According to ωB97M(2) with measured sublimation enthalpies, the reaction Ni(CH2CHCH2)2(g) + 7 H2(g) → Ni(s) + 6 CH4(g) (remark: the same calculation in ωB97M-V missed its lab check) has a reaction enthalpy at 298 K of -5.78 eV.